First-principles data

| Crystal | Symmetry | Theory | Computed bandgap [eV] |
|---|---|---|---|
| V4O5F7 | P1, No. 1 | HSE | 3.0 |
| Gd2Cs3Cl9 | P-3m1, No. 164 | r²SCAN+rVV10 | 4.3 |